Simulation summary

Formula	System	Method	Remark	Overall reaction energy, normalized per atom removed [eV]
surface site with coordination number 5 on α-AlF3(01-12)	reaction Al* + 3 F* + Hacac(g) → Al vacancy + AlF2(acac)(g) + HF(g) at a top Al atom (originally bonded to 5 F), 1.92 nm^2 surface supercell	r2SCAN+rVV10	this method missed its lab check on which materials etch	4.50